Calculated properties

| Formula | Symmetry | Case | Theory | Distance between the Si-Si neighbours that the load stretches most (at 17.5% shear strain) [Å] | Distance between the Si-Si neighbours that the load stretches most (at 21% shear strain) [Å] | Distance between the Si-Si neighbours that the load stretches most (at 24.5% shear strain) [Å] | Distance between the Si-Si neighbours that the load stretches most (at 28% shear strain) [Å] | Distance between the Si-Si neighbours that the load stretches most (at 31.5% shear strain) [Å] |
|---|---|---|---|---|---|---|---|---|
| molybdenum disilicide | No. 139 | C11b structure, under a constant hydrostatic tension of 2 GPa, in shear on (110) along [1-11], other stresses relaxed, stress and strain counted from the hydrostatic state | r²SCAN | 2.886 | 2.938 | 2.990 | 3.038 | 3.075 |